Computed values

Within DFT-LDA, PtPdSi2 in Pmn21 (under uniaxial strain of -3% in the [100] direction, other dimensions fixed) is found to have a mean nearest-neighbour distance of 2.409 Å, a shortest Pd nearest-neighbour distance of 2.405 Å and a distance from palladium to the furthest atom in its first coordination sphere of 2.866 Å.